When Ga on the Ru site (Ga_{Ru}) in RuAl (Pm3̄m, #221) is calculated with PBEsol + defect scattering theory (remark: not checked against measurements), the dρ_0/dc (c → 0) is 6.26 μΩ cm per at.%.
We ran RPBE + defect scattering theory on interstitial O in RuSi (Pm-3m) (remark: not checked against measurements; may not be converged with the cell's size) and found that its dρ_0/dc (c → 0) is 11.3 μΩ cm per at.%.
When off-center O on Cu's site in Cu (Fm-3m) is calculated with PBEsol + defect scattering theory, the dρ_0/dc (c → 0) is 7.72 μΩ cm per at.%.
When a chlorine substitutional on aluminum in Ru2Al3 (No. 139) (aluminum site, Wyckoff 2a) is calculated with PBEsol + defect scattering theory (remark: not checked against measurements), the Tr(Δρ_0)/(3c) (c → 0) is 33.4 μΩ cm per at.%.
When N at an interstitial site (Nᵢ) in Pt₂Si (I4/mmm, #139) is calculated with RPBE + defect scattering theory (remark: not checked against measurements; another form has nearly the same energy), the Tr(Δρ_0)/(3c) (c → 0) is 20.1 μΩ cm per at.%.
When Ti on the Si site (Ti_{Si}) in NiSi₂ (Fm3̄m, #225) is calculated with LAK + defect scattering theory (remark: not checked against measurements; the real crystal may never be dilute in its defects), the dρ_0/dc (c → 0) is 18.2 μΩ cm per at.%.
When Mo on Al's site in Al8Mo3 (C2/m) (the 4i Al site whose nearest neighbor is Mo at 2.55 Å, cell with β = 101°) is calculated with PBEsol + defect scattering theory (remark: not checked against measurements; only the initial slope, as a whole at.% may add far less; may not be converged with the cell's size; may not be converged with the k-points), the Tr(Δρ_0)/(3c) (c → 0) is 5210 μΩ cm per at.%.
We ran LAK + defect scattering theory on interstitial Cl in Al2Ti (Cmmm) (with the a axis shorter than b) (remark: not checked against measurements; a host atom left its site as it relaxed) and found that its Tr(Δρ_0)/(3c) (c → 0) is 35.7 μΩ cm per at.%.